First-principles data

r²SCAN+U run on triclinic Cu₂NiO₃ in P-1 finished: site magnetic moment (max.) = 1.66 μ_B, μ0M = 0.00 T, energy advantage of parallel spin alignment over the best alternative arrangement = -41 meV per magnetic atom
DFT (r2SCAN) run on cubic Cs₂SbBr₆(331) in Fm-3m finished: surface energy = 0.10 J m-2
DFT (r2SCAN) run on IrOs2O6 in P42/mnm (remark: the magnetic order is undecided) finished: site magnetic moment (max.) = 0.29 μ_B, μ0M = 0.00 T, spin polarization ratio at the Fermi energy (absolute value) = 0.00 %, energy advantage of parallel spin alignment over the best alternative arrangement = -4 meV per magnetic atom
DFT (r2SCAN) run on cubic ZrAuGa in F-43m finished: enthalpy of formation = -0.65 eV/atom
r²SCAN+U run on monoclinic CoMnO₂(BO₃) in P2₁/c finished: site magnetic moment (max.) = 2.60 μ_B, μ0M = 0.48 T, energy advantage of parallel spin alignment over the best alternative arrangement = 1 meV per magnetic atom
r²SCAN+rVV10 run on triclinic YNbPd₂Se₅ in P1 finished: enthalpy of formation = -0.98 eV/atom
r²SCAN+U run on Li2FeF4 in P-42m finished: volumetric mass density = 2.76 g cm⁻³, energy relative to the most stable decomposition products = 137 meV per atom
DFT (r2SCAN) run on rhombohedral barium oxide (BaO) in R-3 finished: bulk modulus B0 = 23 GPa; vs measured: BaO (rock salt, Fm-3m): bulk modulus 75.4 GPa (298 K, adiabatic, Hill average of single-crystal constants, ultrasonic pulse)